DFT results

Q: What does BLYP give for As4 Mg1 Na2 Rb2 Zn3 [Fmm2]?
A: The V/N is 27.8 A^3/atom.